With DFT-r2SCAN, we obtain for substitutional Si on the P site at the P-core 30° Shockley partial in GaP (gallium monophosphide) (F-43m) (Burgers vector 1/6⟨112⟩, line along ⟨110⟩, glide plane (111), core structure: glide set, with its core atoms paired along the line, one defect per 15.4 Å of line) a nearest-neighbour distance of Si in the bulk, charge state -1 of 2.35 Å and a Löwdin charge of Si in the bulk, charge state -1 of -0.08 e.